| crystal | symmetry | case | theory | result | experiment |
|---|---|---|---|---|---|
| Li4Ga4SSe7 | P3m1 | - | LDA | density of electronic states g(E) within roughly 0.4 eV on either side of the Fermi level 0.190 states/eV per atom | - |
| Al4 Ta1 Zr1 | Imma, orthorhombic | - | LDA | density of electronic states g(E) within roughly 0.4 eV on either side of the Fermi level 0.440 states/eV per atom | - |
| zeta-Mn₂N | Pbcn, orthorhombic | +1.2% uniaxial strain along [001] | PBEsol | density of electronic states g(E) within roughly 0.4 eV on either side of the Fermi level 0.780 states/eV per atom; spin polarisation of the electronic states near the Fermi level 4.57 %; largest atomic spin magnetic moment 2.086 μB | unstrained Mn2N (ξ-Fe2N type, Pbcn): ordered moment = 1.4 μB (for Mn, 230 K, neutron diffraction) |
| Al5 Cu1 | Pmmn, orthorhombic | at 1.5 GPa | LDA | density of electronic states g(E) within roughly 0.4 eV on either side of the Fermi level 0.387 states/eV per atom | - |
| Co6 Ge3 Si3 Ti1 | P6̄m2, hexagonal | - | r2SCAN | density of electronic states g(E) within roughly 0.4 eV on either side of the Fermi level 0.589 states/eV per atom | - |
| Al8 Mo3 | C2/m, monoclinic | -1% uniaxial strain along [010] | PBEsol | density of electronic states g(E) within roughly 0.4 eV on either side of the Fermi level 0.205 states/eV per atom; strain-induced change in total energy 0.904 meV atom⁻¹; σ (uniaxial, tension positive) -1.979 GPa | - |
| C3 Ge3 Hf1 Pb5 | P3m1, trigonal | - | LDA | density of electronic states g(E) within roughly 0.4 eV on either side of the Fermi level 0.482 states/eV per atom | - |
| Nb1 Re1 Se8 W2 | P3m1, trigonal | - | PBE+D3(BJ) | density of electronic states g(E) within roughly 0.4 eV on either side of the Fermi level 0.383 states/eV per atom; spin polarisation of the electronic states near the Fermi level 11.63 %; largest atomic spin magnetic moment 0.462 μB | - |